DFT results

| Formula | Symmetry | Case | observed | Functional | Surface energy σ [J m-2] |
|---|---|---|---|---|---|
| dhcp Al | P63/mmc | (0001) surface, 4.7 Å film | Al (Fm-3m): mean surface energy = 1.14 J/m² (in ultra high vacuum or helium) | EAM (force field) | 0.91 |